Computed values

4H-silicon carbide (P6_3mc, #186), pair made of a substitutional Ga impurity at the Si site and a substitutional B impurity at the Si site (GaSi–BSi), lowest formation energy configuration for each q by HSE06 (remark: not checked against measurements) => acceptor level (-1/0) above E_v 0.53 eV, linear pressure coefficient of ε(0/-1) − E_VBM -4 meV/GPa, pressure coefficient of E_C − ε(0/-1) 7 meV/GPa
bare AlN(10-10), surface N atom (bonded to 3 Al, and to C of the adsorbate; 0.1 Å above the adsorbate-free surface's top heavy atom) beside intact adsorbed W(CO)6, coverage 1.08 per nm² by r2SCAN ΔSCF on r2SCAN+rVV10 geometries (remark: its lab check passed, but had no case like this; at best metastable, as a reacted form is lower; a bond of the surface opens) => E_B(N 1s) (adsorbate-free surface E_vac = 0, calibrated to one experimental line) 402.53 eV, ΔE_B(N 1s) relative to the substrate line 1.42 eV, initial-state component of the N 1s binding energy shift with respect to the substrate line 1.37 eV, final-state (screening) contribution to the N 1s binding energy shift from the substrate line 0.05 eV
amorphous In-Zn-O with In:Zn = 1:3, Zn atom (bonded to 4 O at 1.90 to 2.14 Å), melt-quench model no. 5, without defects by HSE06 on r2SCAN geometries (remark: such values missed their lab check; a learned potential made the glass) => ⁶⁷Zn C_Q 36.7 MHz
BN (F-43m), Be on B's site next to Mg on B's site, charge -1, spin 1/2, about Cs symmetry by PBEsol on HSE06 geometries => total boron spin population 0.02 electrons, total beryllium spin population 0.01 electrons, total magnesium spin population 0.03 electrons, total nitrogen spin population 0.94 electrons